Computed values

a shorted capacitor of wurtzite Al0.67Sc0.33N (0001) between Mo(110) electrodes, 8 cation planes thick, ordered alloy with zigzag chains of the rarer cation, bcc Mo strained to fit the film, abrupt single-domain model, with Pt in place of the metal of the electrode's first plane at its top interface, polarized away from the top interface, at the interface that the polarization points away from | r2SCAN+rVV10 (remark: not checked against measurements; an electrode reconstructed) | surface density of contacts between the film's N and the electrode's Pt: 10.9 per nm² | minimum d(N–Pt) across the interface (film N, electrode Pt): 2.13 Å | average length of interfacial contacts between N atoms of the film and Pt atoms of the electrode: 2.28 Å | surface density of contacts between the film's Al and the electrode's Pt: 8.4 per nm² | minimum d(Al–Pt) across the interface (film Al, electrode Pt): 2.75 Å | average length of interfacial contacts between Al atoms of the film and Pt atoms of the electrode: 2.96 Å